DFT results

We ran RPBE on ErPdBi (F-43m) and found that its bulk modulus is 74 GPa.
We ran AM05 on dhcp La and found that its bulk modulus is 25 GPa. As measured, it has a bulk modulus of 26.6 GPa (298 K).